{"formula": "AlN(0001), with three F for every four top Al atoms", "case": "surface F atom (bonded to Al; level with the adsorbate-free surface's top heavy atom; one of 5 alike) beside intact adsorbed SiCl4, coverage 1.00 per nm²", "xc": "r2SCAN+rVV10", "remark": "the slab has an unscreened polarization field; at best metastable, as a reacted form is lower; a bond of the surface opens", "bond length F-Al [Å]": 1.65}